Calculated properties

Crystal	Method	Remark	Result
amorphous Ge$_5$Te$_{80}$Se$_{15}$	r2SCAN+rVV10	a learned potential made the glass; this method failed its lab check; its conductivities tend to be low	Allen-Feldman thermal conductivity at 600 K 0.137 W/(m·K)
amorphous 74.2SiO$_2$·25.8Al$_2$O$_3$	r2SCAN+rVV10	a learned potential made the glass; this method failed its lab check; its conductivities tend to be low	Allen-Feldman thermal conductivity at 100 K 0.438 W/(m·K); Allen-Feldman thermal conductivity at 150 K 0.625 W/(m·K); Allen-Feldman thermal conductivity at 200 K 0.759 W/(m·K); Allen-Feldman thermal conductivity at 250 K 0.856 W/(m·K); Allen-Feldman thermal conductivity at 400 K 1.03 W/(m·K); Allen-Feldman thermal conductivity at 500 K 1.09 W/(m·K)
amorphous SiO$_{1.455}$N$_{0.364}$	r2SCAN+rVV10	a learned potential made the glass; this method failed its lab check; its conductivities tend to be low	Allen-Feldman thermal conductivity at 100 K 0.438 W/(m·K); Allen-Feldman thermal conductivity at 150 K 0.642 W/(m·K); Allen-Feldman thermal conductivity at 200 K 0.791 W/(m·K); Allen-Feldman thermal conductivity at 250 K 0.902 W/(m·K); Allen-Feldman thermal conductivity at 400 K 1.10 W/(m·K); Allen-Feldman thermal conductivity at 500 K 1.18 W/(m·K)
amorphous 67.5HfO$_2$·20.5Nb$_2$O$_5$·11.9Y$_2$O$_3$	r2SCAN+rVV10	a learned potential made the glass; this method failed its lab check; its conductivities tend to be low	Allen-Feldman thermal conductivity at 100 K 0.414 W/(m·K); Allen-Feldman thermal conductivity at 150 K 0.572 W/(m·K); Allen-Feldman thermal conductivity at 200 K 0.691 W/(m·K); Allen-Feldman thermal conductivity at 250 K 0.777 W/(m·K); Allen-Feldman thermal conductivity at 400 K 0.917 W/(m·K); Allen-Feldman thermal conductivity at 500 K 0.961 W/(m·K)
amorphous Si$_{31}$C$_{51}$N$_{18}$ (at.%, ρ = 2.903 g/cm³)	r2SCAN+rVV10	a learned potential made the glass; this method failed its lab check; its conductivities tend to be low	Allen-Feldman thermal conductivity at 600 K 1.75 W/(m·K)
amorphous 28.6Nb$_2$O$_5$·42.9HfO$_2$·14.3La$_2$O$_3$·14.3TiO$_2$	r2SCAN+rVV10	a learned potential made the glass; this method failed its lab check; its conductivities tend to be low	Allen-Feldman thermal conductivity at 100 K 0.385 W/(m·K); Allen-Feldman thermal conductivity at 150 K 0.527 W/(m·K); Allen-Feldman thermal conductivity at 200 K 0.632 W/(m·K); Allen-Feldman thermal conductivity at 250 K 0.709 W/(m·K); Allen-Feldman thermal conductivity at 400 K 0.837 W/(m·K); Allen-Feldman thermal conductivity at 500 K 0.877 W/(m·K)
amorphous Si61Sr20Al19 oxide	r2SCAN+rVV10	a learned potential made the glass; this method failed its lab check; its conductivities tend to be low	Allen-Feldman thermal conductivity at 600 K 0.917 W/(m·K)
amorphous Hf$_{0.5}$La$_{0.39}$Si$_{0.11}$O$_{1.182}$N$_{0.415}$	r2SCAN+rVV10	a learned potential made the glass; this method failed its lab check; its conductivities tend to be low	Allen-Feldman thermal conductivity at 100 K 0.379 W/(m·K); Allen-Feldman thermal conductivity at 150 K 0.502 W/(m·K); Allen-Feldman thermal conductivity at 200 K 0.592 W/(m·K); Allen-Feldman thermal conductivity at 250 K 0.654 W/(m·K); Allen-Feldman thermal conductivity at 400 K 0.753 W/(m·K); Allen-Feldman thermal conductivity at 500 K 0.782 W/(m·K)
amorphous 54.8SnO$_2$·14.3In$_2$O$_3$·26.2GeO$_2$·4.8Al$_2$O$_3$	r2SCAN+rVV10	a learned potential made the glass; this method failed its lab check; its conductivities tend to be low	Allen-Feldman thermal conductivity at 100 K 0.403 W/(m·K); Allen-Feldman thermal conductivity at 150 K 0.534 W/(m·K); Allen-Feldman thermal conductivity at 200 K 0.624 W/(m·K); Allen-Feldman thermal conductivity at 250 K 0.688 W/(m·K); Allen-Feldman thermal conductivity at 400 K 0.789 W/(m·K); Allen-Feldman thermal conductivity at 500 K 0.821 W/(m·K)
amorphous Ga$_{30}$Ge$_{38}$Te$_{32}$	r2SCAN+rVV10	a learned potential made the glass; this method failed its lab check; its conductivities tend to be low	Allen-Feldman thermal conductivity at 600 K 0.228 W/(m·K)
amorphous Bi41La30W19Te10 oxide	r2SCAN+rVV10	a learned potential made the glass; this method failed its lab check; its conductivities tend to be low	Allen-Feldman thermal conductivity at 100 K 0.272 W/(m·K); Allen-Feldman thermal conductivity at 150 K 0.343 W/(m·K); Allen-Feldman thermal conductivity at 200 K 0.392 W/(m·K); Allen-Feldman thermal conductivity at 250 K 0.427 W/(m·K); Allen-Feldman thermal conductivity at 400 K 0.481 W/(m·K); Allen-Feldman thermal conductivity at 500 K 0.497 W/(m·K)
amorphous B$_{25}$C$_{65}$N$_{10}$ (ρ = 2.802 g/cm³)	r2SCAN+rVV10	a learned potential made the glass; this method failed its lab check; its conductivities tend to be low	Allen-Feldman thermal conductivity at 600 K 2.99 W/(m·K)
amorphous 69.2HfO$_2$·20.9TiO$_2$·9.9Al$_2$O$_3$	r2SCAN+rVV10	a learned potential made the glass; this method failed its lab check; its conductivities tend to be low	Allen-Feldman thermal conductivity at 600 K 1.06 W/(m·K)
amorphous 69.1SnO$_2$·21.2Al$_2$O$_3$·9.7ZnO	r2SCAN+rVV10	a learned potential made the glass; this method failed its lab check; its conductivities tend to be low	Allen-Feldman thermal conductivity at 600 K 1.03 W/(m·K)
amorphous Si$_{60}$C$_{10}$N$_{11}$H$_{19}$ (at.%, ρ = 2.290 g/cm³)	r2SCAN+rVV10	a learned potential made the glass; the alloy has partly unmixed; this method failed its lab check; its conductivities tend to be low	Allen-Feldman thermal conductivity at 600 K 0.742 W/(m·K)
amorphous Zn53Ga39Sn8 oxide	r2SCAN+rVV10	a learned potential made the glass; this method failed its lab check; its conductivities tend to be low	Allen-Feldman thermal conductivity at 600 K 0.909 W/(m·K)
amorphous 73.4HfO$_2$·26.6Al$_2$O$_3$	r2SCAN+rVV10	a learned potential made the glass; this method failed its lab check; its conductivities tend to be low	Allen-Feldman thermal conductivity at 600 K 1.10 W/(m·K)
amorphous Si65Al21Zr14 oxynitride with 51% N	r2SCAN+rVV10	a learned potential made the glass; this method failed its lab check; its conductivities tend to be low	Allen-Feldman thermal conductivity at 600 K 1.33 W/(m·K)
amorphous 38.7In$_2$O$_3$·29.4Al$_2$O$_3$·18.5SnO$_2$·13.4ZnO	r2SCAN+rVV10	a learned potential made the glass; this method failed its lab check; its conductivities tend to be low	Allen-Feldman thermal conductivity at 600 K 0.915 W/(m·K)
amorphous Ge$_{35}$Te$_{15}$S$_{50}$	r2SCAN+rVV10	a learned potential made the glass; this method failed its lab check; its conductivities tend to be low	Allen-Feldman thermal conductivity at 600 K 0.193 W/(m·K)
amorphous As$_7$Te$_{20}$S$_{73}$	r2SCAN+rVV10	a learned potential made the glass; this method failed its lab check; its conductivities tend to be low	Allen-Feldman thermal conductivity at 100 K 0.135 W/(m·K); Allen-Feldman thermal conductivity at 150 K 0.143 W/(m·K); Allen-Feldman thermal conductivity at 200 K 0.147 W/(m·K); Allen-Feldman thermal conductivity at 250 K 0.148 W/(m·K); Allen-Feldman thermal conductivity at 400 K 0.150 W/(m·K); Allen-Feldman thermal conductivity at 500 K 0.151 W/(m·K)
amorphous Sb53Te22S18Se7	r2SCAN+rVV10	a learned potential made the glass; this method failed its lab check; its conductivities tend to be low	Allen-Feldman thermal conductivity at 600 K 0.165 W/(m·K)
amorphous 43.1MgO·19.8Al$_2$O$_3$·37.1SiO$_2$	r2SCAN+rVV10	a learned potential made the glass; this method failed its lab check; its conductivities tend to be low	Allen-Feldman thermal conductivity at 100 K 0.534 W/(m·K); Allen-Feldman thermal conductivity at 150 K 0.801 W/(m·K); Allen-Feldman thermal conductivity at 200 K 0.989 W/(m·K); Allen-Feldman thermal conductivity at 250 K 1.12 W/(m·K); Allen-Feldman thermal conductivity at 400 K 1.33 W/(m·K); Allen-Feldman thermal conductivity at 500 K 1.40 W/(m·K)
amorphous (HfO$_2$)$_{0.63}$(ZrO$_2$)$_{0.37}$	r2SCAN+rVV10	a learned potential made the glass; this method failed its lab check; its conductivities tend to be low	Allen-Feldman thermal conductivity at 100 K 0.433 W/(m·K); Allen-Feldman thermal conductivity at 150 K 0.611 W/(m·K); Allen-Feldman thermal conductivity at 200 K 0.745 W/(m·K); Allen-Feldman thermal conductivity at 250 K 0.841 W/(m·K); Allen-Feldman thermal conductivity at 400 K 0.995 W/(m·K); Allen-Feldman thermal conductivity at 500 K 1.04 W/(m·K)
amorphous Si56Al38Ca6 oxide	r2SCAN+rVV10	a learned potential made the glass; this method failed its lab check; its conductivities tend to be low	Allen-Feldman thermal conductivity at 100 K 0.434 W/(m·K); Allen-Feldman thermal conductivity at 150 K 0.619 W/(m·K); Allen-Feldman thermal conductivity at 200 K 0.749 W/(m·K); Allen-Feldman thermal conductivity at 250 K 0.844 W/(m·K); Allen-Feldman thermal conductivity at 400 K 1.01 W/(m·K); Allen-Feldman thermal conductivity at 500 K 1.07 W/(m·K)
amorphous Ta52Hf48 oxide	r2SCAN+rVV10	a learned potential made the glass; this method failed its lab check; its conductivities tend to be low	Allen-Feldman thermal conductivity at 100 K 0.378 W/(m·K); Allen-Feldman thermal conductivity at 150 K 0.513 W/(m·K); Allen-Feldman thermal conductivity at 200 K 0.615 W/(m·K); Allen-Feldman thermal conductivity at 250 K 0.692 W/(m·K); Allen-Feldman thermal conductivity at 400 K 0.824 W/(m·K); Allen-Feldman thermal conductivity at 500 K 0.867 W/(m·K)
amorphous In88Sn12 oxide	r2SCAN+rVV10	a learned potential made the glass; this method failed its lab check; its conductivities tend to be low	Allen-Feldman thermal conductivity at 600 K 0.882 W/(m·K)
amorphous Si55Sr24Na21 oxide	r2SCAN+rVV10	a learned potential made the glass; this method failed its lab check; its conductivities tend to be low	Allen-Feldman thermal conductivity at 600 K 0.725 W/(m·K)
amorphous 46Al$_2$O$_3$·30.7MgO·23.4ZrO$_2$	r2SCAN+rVV10	a learned potential made the glass; this method failed its lab check; its conductivities tend to be low	Allen-Feldman thermal conductivity at 100 K 0.524 W/(m·K); Allen-Feldman thermal conductivity at 150 K 0.819 W/(m·K); Allen-Feldman thermal conductivity at 200 K 1.05 W/(m·K); Allen-Feldman thermal conductivity at 250 K 1.21 W/(m·K); Allen-Feldman thermal conductivity at 400 K 1.48 W/(m·K); Allen-Feldman thermal conductivity at 500 K 1.57 W/(m·K)
amorphous 43.9Al$_2$O$_3$·56.1HfO$_2$	r2SCAN+rVV10	a learned potential made the glass; this method failed its lab check; its conductivities tend to be low	Allen-Feldman thermal conductivity at 600 K 1.19 W/(m·K)
amorphous Al$_{0.76}$Zr$_{0.24}$O$_{0.81}$N$_{0.54}$	r2SCAN+rVV10	a learned potential made the glass; this method failed its lab check; its conductivities tend to be low	Allen-Feldman thermal conductivity at 600 K 1.44 W/(m·K)
amorphous Ga$_{11}$Te$_{89}$	r2SCAN+rVV10	a learned potential made the glass; this method failed its lab check; its conductivities tend to be low	Allen-Feldman thermal conductivity at 600 K 0.131 W/(m·K)